Simulation summary

## Cs2HgBr4 (P21/c, #14)
r2SCAN+rVV10 results
formation energy from the elements: -1.4 eV/atom

## K3PaO4 (P2/c, #13)
DFT-r2SCAN results
valence-band separation E_v1 − E_v2: 0.00 eV

## CsPbVO4 (P21/m, #11)
DFT-r2SCAN results
energy above the hull (EAH): 10 meV/atom
energy of cohesion: 5.00 eV/atom
mass density: 5.16 g cm⁻³
heat of formation with spin-orbit effects included: -2.168 eV/atom

## CaPb2O2Br2 (C2/m, #12)
r2SCAN+rVV10 results
d_NN(Ca–O): 2.26 Å
d_NN(Pb–O): 2.28 Å
d_NN(Ca–Br): 2.89 Å

## Pr3Al4AmO12 (C2, #5)
DFT-r2SCAN results
remark: 4f levels left out
computed band gap in the presence of spin-orbit coupling: 0.22 eV

## Mg5AuIn (P4/mmm, #123)
DFT-r2SCAN results
B_0: 53 GPa

## R1 phase of Au3Zn
DFT-r2SCAN results
Au 5d PDOS at E_F (states/eV/Au atom): 0.054
Zn 3d PDOS at E_F (states/eV/Zn atom): 0.003

## BaV2O6 (P-31m, #162)
DFT-r2SCAN results
non-SOC r2SCAN band gap: 1.84 eV

## Co2RhS4 (Imma)
DFT-r2SCAN results
conduction-band density-of-states effective mass: 1.9 m0
N_C (300 K): 6.3e+19 per cm³
energy separation to the next conduction band of the same spin: 0.00 eV
m_h*: 1.1 m0
hole DOS mass m_dh: 2.1 m0
valence-band effective DOS at 300 K: 7.7e+19 per cm³

## Ca3Pt2In2 (Pbcm, #57)
DFT-r2SCAN results
intraband plasma frequency: 2.30 eV
rms band velocity at the Fermi level: 3.82 ×10⁵ m/s
resistivity–mean free path product (ρλ): 39.1 ×10⁻¹⁶ Ω m²
min. plasma freq.: 1.58 eV
maximum plasma frequency: 3.07 eV
ρ × λ (best axis): 24.1 ×10⁻¹⁶ Ω m²

## C20H18S2 (Cmc21, #36)
r2SCAN+rVV10 results
electron effective mass m*: 3.80 m0

## GaTaO4 (C2/m, #12)
DFT-r2SCAN results
magnitude of the Ta quadrupole coupling constant: 549 MHz
maximum tantalum nuclear quadrupole resonance (NQR) frequency: 107 MHz